Compound & Symmetry & Case & Theory & Surface energy [J/m2] \\
\hline
Cu2Ga2TeSe3 & C2 & (001) surface & r²SCAN+rVV10 & 0.58 \\